Simulation summary

## SrSn (Cmcm)
r2SCAN results
energy released on N₂ uptake: 0.61 eV per molecule
first-step N₂ uptake by mass: 4.5 %

## Li₂Pt₅Al (Immm)
r2SCAN results
energy released on N₂ uptake: 1.68 eV per molecule
first-step N₂ uptake by mass: 1.4 %

## SrIn₂ (P6₃/mmc)
r2SCAN results
energy released on N₂ uptake: 0.45 eV per molecule
first-step N₂ uptake by mass: 8.8 %